DFT results

GGA-PBEsol run on Mg14NiSn (Amm2, orthorhombic), neutral tin self-interstitial, 32-atom cell, from the pure elements (remark: doubtful: a label or description may not fit the structure that was computed) finished: formation energy E_f = -0.26 eV
r2SCAN+SOC run on GaRhRuTa (I-4m2, tetragonal) finished: electronic DOS in a window of about ±0.4 eV centered on the Fermi energy = 0.304 states/eV per atom
r²SCAN run on Hf2PtSe4Te2, 2D sheet finished: lattice parameter along the a axis = 3.833 Å, length of lattice vector b = 19.36 Å, thickness t measured between outermost atomic centres = 3.440 Å
HSE run on GeO8SiU2 (I-4, tetragonal) finished: maximum local spin moment = 1.701 μB
SOGGA run on GeLaPd3 (Imma, orthorhombic) finished: electronic DOS in a window of about ±0.4 eV centered on the Fermi energy = 0.505 states/eV per atom
AM05 run on Cr3KS5 (C2/m, monoclinic) (remark: not the ground state) finished: maximum local spin moment = 2.909 μB
DFT-LDA run on Ca2PN3 (Cmce), (001) surface, 11.2 Å film finished: ionisation energy = 4.45 eV
MACE-MPA-0 (machine-learned potential) run on Nb3SiN (Cmcm) (remark: without LO-TO splitting) finished: highest phonon wavenumber at q = 0 (without LO–TO splitting) = 538 cm⁻¹
HISS run on Ti2Ni3Cu3 (R32), neutral Ni-on-Cu antisite, 32-atom cell finished: electronic DOS in a window of about ±0.4 eV centered on the Fermi energy = 0.336 states/eV per atom
MS-PBEl run on La2CuSn6 (Amm2), (010) surface, 8.9 Å film finished: work function Φ = 3.82 eV
MACE-MPA-0 (machine-learned potential) run on CuRb2S4Ta (Fddd, orthorhombic), (100) surface plane, 6.9 Å film finished: surface energy = 0.83 J/m2
MACE-MPA-0 (machine-learned potential) run on GaO3Sc (C2/c, monoclinic) finished: V/N = 12.1 Å³ per atom